{"compound": "PtPdS2", "space_group": "I4122, tetragonal", "method": "r²SCAN+rVV10", "mixing energy relative to PtS and PdS in the P42/mmc structure [meV/atom]": -1.547}